DFT results

Calculations on silicon–hydrogen bond hydrolysis by liquid water for silicon modeled as a SiH(SiH3)2-H cluster (1 further explicit water, in pure water, direct path with no adduct) with DLPNO-CCSD(T)/CBS//B3LYP-D4 plus ωB97M-V/SMD solvation (remark: this method missed its lab check; the change with temperature is unreliable) yield a log10 of the Eyring rate per bond in s⁻¹ (80 °C, in pure water) of -14.5 and a log10 of the Eyring rate per bond in s⁻¹ (160 °C, in pure water) of -10.9.
With ωB97M-V/SMD//B3LYP-D4 with 12 explicit outer waters, we obtain for [InF4(H2O)2]⁻ in aqueous solution (singlet with an octahedral ligand arrangement) a total intrinsic atomic orbital charge on the outer waters of -0.06 e.